First-principles data

We ran r2SCAN on r2SCAN+rVV10 geometries on a surface O atom (bonded to H and 2 Al, and to Al of the adsorbate; donating 2 H bonds to O; 0.1 Å above the adsorbate-free surface's top heavy atom) beside the adsorbed product of the step O-AlMe2* + O3 → O-AlMe(CH2-OOOH)* (earlier: AlMe3 monomer binds at O-H and loses Me as CH4) on hydroxylated α-Al₂O₃ (0001) facet with bridge-bonded OH at a surface concentration of 15.3/nm² (0.73 nm⁻² coverage) (remark: the product may have lower forms) and found that its ground-state Bader charge of O is -1.55 e and its Bader charge on O in the core-hole state, including the charge of the hole is -0.95 e.
When a surface O atom (bonded to H and Si, and to Zr of the adsorbate; level with the adsorbate-free surface's top heavy atom) beside the adsorbed product of the step O-ZrCl3* + H2O → O-ZrCl2(OH)* + HCl (earlier: ZrCl4 binds at O-H and loses Cl as HCl) on α-cristobalite SiO₂(101) with 4.9 Q³ silanols/nm² (0.61 nm⁻² coverage) is calculated with r2SCAN on r2SCAN+rVV10 geometries (remark: the product may have lower forms), the ground-state Bader charge of O is -1.45 e and the Bader charge on O in the core-hole state, including the charge of the hole is -1.03 e.
When a surface O atom (bonded to Zn, and to Mo of the adsorbate; 0.2 Å below the adsorbate-free surface's top heavy atom) beside intact adsorbed MoF6 on amorphous InGaZnO₄ with a surface OH density of 6.9 nm⁻² (0.86 nm⁻² coverage) is calculated with r2SCAN on r2SCAN+rVV10 geometries (remark: one small patch, and a learned potential made the glass; the surface is metastable, as it has a lower form; at best metastable, as a reacted form is lower; a bond of the surface opens), the ground-state Bader charge of O is -0.96 e.
When a surface O atom (bonded to 3 Ti; accepting an H bond from F; 0.1 Å below the adsorbate-free surface's top heavy atom) beside reacted ClF3 (split into Cl (on Ti), 2 × F (on Ti) and HF (with H from the slab, with no bond to the surface)) on TiN(111), with a full layer of O in the places of the next N, and H on one O in three (coverage 1.08 per nm²) is calculated with r2SCAN on r2SCAN+rVV10 geometries (remark: an idealized termination; other products may be lower), the ground-state Bader charge of O is -1.22 e and the Bader charge on O in the core-hole state, including the charge of the hole is -0.80 e.
When interstitial O next to interstitial O in monoclinic HfO2 (P21/c) (charge -2, atom: O with 3 Hf at 2.06 to 2.28 Å and 4 O at 2.39 to 2.61 Å, 2.4 Å from the defect) is calculated with r2SCAN, the ground-state Bader charge of O is -1.29 e and the Bader charge difference Δq of O (defective minus pristine crystal) is 0.00 e.
We ran r2SCAN on r2SCAN+rVV10 geometries on a surface O atom (bonded to Zn, and to Si of the adsorbate; accepting an H bond from O; 0.7 Å above the adsorbate-free surface's top heavy atom) beside reacted SiMe3Cl (split into C3H9Si (on O) and Cl (on Zn)) on hydroxylated wurtzite ZnO(0001), with 5.6 bridging OH per nm² (coverage 0.92 per nm²) (remark: the slab has an unscreened polarization field; other products may be lower) and found that its ground-state Bader charge of O is -1.50 e and its Bader charge on O in the core-hole state, including the charge of the hole is -0.87 e.
We ran r2SCAN on O bound to the Al vacancy in cubic Ni₃Al (Pm3̄m) (O coordinated by 4 Ni and 1 Al) (remark: run without spin, though r2SCAN would give the crystal moments) and found that its QTAIM atomic charge q(O) is -1.20 e and its V_Bader(O) is 9.1 Å^3.
When the Hᵢ–C_O pair in monoclinic HfZrO₄ (Pc) (polar orthorhombic phase, Hf and Zr in alternate (001) planes, charge -1, on the O site with 2 Hf at 2.12 to 2.24 Å and 2 Zr at 2.15 to 2.26 Å, atom: O with 2 Hf at 2.08 to 2.21 Å, 2 Zr at 2.19 to 2.33 Å and 1 C at 2.62 Å, 2.3 Å from the defect) is calculated with r2SCAN, the ground-state Bader charge of O is -1.34 e and the Bader charge difference Δq of O (defective minus pristine crystal) is 0.00 e.
We ran r2SCAN on r2SCAN+rVV10 geometries on an O atom (in ClMoO2; bonded to Mo; accepting an H bond from O; one of 2 alike) of the adsorbed product of the step O-H* + MoO2Cl2 → O-MoO2Cl* + HCl on GaN(0001) with OH (θ = 3/4) and H₂O (θ = 1/4) coadsorbed on separate top-layer Ga atoms (0.95 nm⁻² coverage) (remark: the slab has an unscreened polarization field; the surface is metastable, as it has a lower form; the product may have lower forms) and found that its ground-state Bader charge of O is -0.87 e, its Bader charge on O in the core-hole state, including the charge of the hole is -0.57 e and its Bader electron gain ΔN of the adsorbate in response to core ionization (overestimates the transferred charge) is 0.35.
We ran r2SCAN on r2SCAN+rVV10 geometries on an O atom (bonded to C; accepting an H bond from N) of gaseous 4-methylamino-3-penten-2-one (Hacnac) (one molecule in free space) and found that its ground-state Bader charge of O is -1.20 e and its Bader charge on O in the core-hole state, including the charge of the hole is -0.70 e.
We ran r2SCAN on a single O atom inserted into amorphous TiN (in one cell, at the highest saddle of the easiest endless path, with nearby atoms Ti 1.90, Ti 1.95, Ti 1.97, Ti 2.13 Å away) (remark: a learned potential made the glass) and found that its atoms-in-molecules (AIM) net charge on the O atom is -1.21 e, its approximate partial volume of O is 6.4 Å^3 and its maximum host-atom displacement (N atom) is 0.47 angstrom.
When an O atom (in Cl2MoO; bonded to Mo) of the adsorbed product of the step MoO2Cl2 → MoOCl2* + O* on clean Pt(111) (0.94 nm⁻² coverage) is calculated with r2SCAN on r2SCAN+rVV10 geometries (remark: the program warned about the relaxation's electronic state; the product may have lower forms), the ground-state Bader charge of O is -0.72 e, the Bader charge on O in the core-hole state, including the charge of the hole is -0.54 e and the Bader electron gain ΔN of the adsorbate in response to core ionization (overestimates the transferred charge) is 0.89.